{"formula": "AlBAs2", "sg": "No. 160", "case": "V_Al^{×} defect (site 2 of 2), cell size N_atoms = 72", "xc": "r2SCAN", "theoretical widest gap near the Fermi level [eV]": 0.458, "theoretical gap between filled and empty levels [eV]": 0.000}
{"formula": "Y2ScAu", "sg": "Imm2", "case": "(010) surface, 10.2 Å film", "xc": "MS-B86bl", "density of states within about 0.2 eV of the Fermi level [states/eV per atom]": 1.510}
{"formula": "Sn4PtS5Se5", "sg": "No. 8", "case": "two-dimensional structure, number of layers: 1", "xc": "PET-OMAD-S+D3(BJ) (machine-learned potential)", "cleavage energy [J/m²]": 0.56}
{"formula": "ordered PdTe0.5Se1.5", "sg": "No. 7", "case": "V_Pd^{×} defect (next to 4 Se and 2 Te), cell size N_atoms = 24", "xc": "PBEsol", "density of states within about 0.4 eV of the Fermi level [states/eV per atom]": 0.572}
{"formula": "Ta2Nb3CN4", "sg": "No. 187", "case": "Mo_Nb defect (site 2 of 2), 1-in-12 replacement", "xc": "PET-OMAD-S (machine-learned potential)", "substitution energy [eV]": 1.34}
{"formula": "copper(I) hexafluoroantimonate", "sg": "No. 225", "xc": "r²SCAN-L", "density of states within about 0.4 eV of the Fermi level [states/eV per atom]": 0.334, "spin polarisation near the Fermi level [%]": -32.24, "largest spin moment on one atom [μB]": 0.120}
{"formula": "SrRh2Ga2", "sg": "No. 139", "case": "(1 0 0) face, t_film = 8.6 Å", "xc": "PBEsol", "surface energy [J/m²]": 1.47}
{"formula": "CaCo3Ga2", "sg": "P6/mmm", "case": "Ti substituting for Ca, 1 in 6", "xc": "PET-OMat-S (machine-learned potential)", "substitution energy [eV]": 0.48}
{"formula": "ordered SrHf0.5Zr0.5O3", "sg": "No. 87", "xc": "HSE06", "formation energy [eV per atom]": -3.50}
{"formula": "TiNbCN", "sg": "No. 187", "case": "P_C defect (next to 5 Nb), 8.33% P-doped", "xc": "PBEsol", "density of states within about 0.4 eV of the Fermi level [states/eV per atom]": 0.485}
{"formula": "Sc3HfSn2C2", "sg": "P3m1", "case": "neutral Sc-on-Hf antisite, 32-atom cell", "xc": "HISS", "density of states within about 0.4 eV of the Fermi level [states/eV per atom]": 0.279}
{"formula": "LaIr2Ga2", "sg": "No. 129", "case": "V_Ir^{×} defect (4-fold site), cell size N_atoms = 30", "xc": "optPBE-vdW", "density of states within about 0.4 eV of the Fermi level [states/eV per atom]": 0.585}